Computed values

Task: estimate the r2SCAN+U result for F8Na2NiSn (space group Cmmm, orthorhombic).
Answer: minimum nickel–fluorine bond distance d_min 1.89 angstrom, minimum tin–fluorine bond distance d_min 1.96 angstrom and minimum sodium–fluorine bond distance d_min 2.18 angstrom

Q: What does r2SCAN+U give for litidionite (CuKNaO10Si4)?
A: The magnetic moment per atom is 0.06 Bohr magnetons per atom.